Computed values

r2SCAN+D4 gives the (1 0 0) face of orthorhombic silver antimonide (Ag3Sb) in Pmmn, orthorhombic (d_slab = 7.4 Å) a work function of 4.62 eV.